First-principles data

Compound  Symmetry  Case  Functional  Static relative permittivity
bismuth orthophosphate (BiPO4)  Cmcm, orthorhombic  under 6 GPa pressure  DFT-PBEsol  23.4
KIrTe2  P-3m1  -  DFT (r2SCAN)  12.0
NaCd2InS4  I-42m, tetragonal  -  r2SCAN+D4  7.9
zinc aluminum selenide (ZnAl2Se4)  P-42m, tetragonal  -  DFT-PBEsol  9.5